Simulation summary

Q: What does a learned potential, Reuss's bound at 300 K, on a structure that the potential relaxed and DFT didn't give for CdZnSi2P4 (No. 82)?
A: The Reuss bulk modulus at 300 K from a machine-learning interatomic potential is 89.6 GPa.

Q: What does a learned potential, Reuss's bound at 300 K, on a structure that the potential relaxed and DFT didn't give for Hg2CdS3 (No. 9)?
A: The Reuss bulk modulus at 300 K from a machine-learning interatomic potential is 67.1 GPa.